Simulation summary

- PbSe [Cmcm, orthorhombic], (111) facet, top layer PbSe, then PbSe, from the bulk band edges: DFT-HSE06 ionization potential 5.01 eV